First-principles data

rhombohedral Al4C3 by AMSET (on r2SCAN's bands) → electron drift mobility in the photodiode 376.0 cm²/(V s), mobility μ_p of holes in the photodiode material 36.2 cm²/(V s)
MgGeAs2 in I-42d, wavelength: 940, thickness: 600, diameter: 5, bias: 1.2, gap: HSE06, bands: hse06, shift: -0.18 by AMSET (on HSE06's bands) (remark: with an input set by hand) → electron drift mobility in the photodiode 2747.1 cm²/(V s), mobility μ_p of holes in the photodiode material 390.6 cm²/(V s)
La3AsS6 in Cmc21 by AMSET (on r2SCAN's bands) → electron drift mobility in the photodiode 5.4 cm²/(V s), mobility μ_p of holes in the photodiode material 7.4 cm²/(V s)
BaCuFS in P4/nmm, no. 129 by AMSET (on r2SCAN's bands) → electron drift mobility in the photodiode 27.2 cm²/(V s), mobility μ_p of holes in the photodiode material 4.6 cm²/(V s)
Cl2NbSSe in P-1, no. 2 by AMSET (on r2SCAN's bands) → electron drift mobility in the photodiode 12.9 cm²/(V s), mobility μ_p of holes in the photodiode material 6.6 cm²/(V s)
1T-S2Zr by AMSET (on r2SCAN's bands) → electron drift mobility in the photodiode 31.1 cm²/(V s), mobility μ_p of holes in the photodiode material 28.3 cm²/(V s)
BiIO2Pb in Cmcm, no. 63 by AMSET (on r2SCAN's bands) → electron drift mobility in the photodiode 24.8 cm²/(V s), mobility μ_p of holes in the photodiode material 4.8 cm²/(V s)
tetragonal InTe2Tl in I4/mcm, no. 140 by AMSET (on r2SCAN's bands) → electron drift mobility in the photodiode 94.7 cm²/(V s), mobility μ_p of holes in the photodiode material 28.2 cm²/(V s)
orthorhombic GeMgN2, wavelength: 355, thickness: 2000, diameter: 50, bias: 3, gap: HSE06, bands: hse06 by AMSET (on HSE06's bands) → electron drift mobility in the photodiode 632.1 cm²/(V s), mobility μ_p of holes in the photodiode material 67.5 cm²/(V s)
InVO4 in Cmcm by AMSET (on r2SCAN's bands) → electron drift mobility in the photodiode 3.8 cm²/(V s), mobility μ_p of holes in the photodiode material 8.2 cm²/(V s)
Tl2CeSe3 in P21/m by AMSET (on r2SCAN's bands) → electron drift mobility in the photodiode 0.1 cm²/(V s), mobility μ_p of holes in the photodiode material 10.5 cm²/(V s)
Ba2Mg(BO3)2 in R-3m by AMSET (on r2SCAN's bands) → electron drift mobility in the photodiode 15.8 cm²/(V s), mobility μ_p of holes in the photodiode material 4.7 cm²/(V s)
mercury indium sulfide HgIn2S4 in Fd-3m, no. 227 by AMSET (on r2SCAN's bands) → electron drift mobility in the photodiode 416.0 cm²/(V s), mobility μ_p of holes in the photodiode material 8.8 cm²/(V s)
FeAsS in P21/c by AMSET (on r2SCAN's bands) → electron drift mobility in the photodiode 23.5 cm²/(V s), mobility μ_p of holes in the photodiode material 27.8 cm²/(V s)
Ge2HfO6 in C2/c, no. 15, wavelength: 155, thickness: 2000, diameter: 50, bias: 3, gap: HSE06, bands: semilocal by AMSET (on r2SCAN's bands) → electron drift mobility in the photodiode 46.6 cm²/(V s), mobility μ_p of holes in the photodiode material 2.9 cm²/(V s)
Ga4GeSb2Te in I-4, wavelength: 940, thickness: 600, diameter: 5, bias: 1.2, gap: HSE06, bands: hse06 by AMSET (on HSE06's bands) → electron drift mobility in the photodiode 8283.8 cm²/(V s), mobility μ_p of holes in the photodiode material 594.3 cm²/(V s)